First-principles data

clean (010) face of orthorhombic NiSi (Pnma, shortest axis b), surface Ni atom (bonded to 4 Si, and to Ga of the adsorbate; 0.1 Å below the adsorbate-free surface's top heavy atom) beside reacted GaMe3 (split into CH3Ga (on Ni and Si) and 2 × CH3 (on Si)), coverage 0.89 per nm² by PBEsol ΔSCF on r2SCAN+rVV10 geometries (remark: its lab check passed, but had no case like this; the thin slab distorts; the surface is metastable, as it has a lower form; other products may be lower) → Ni 2p3/2 core-level shift with respect to the substrate line -0.54 eV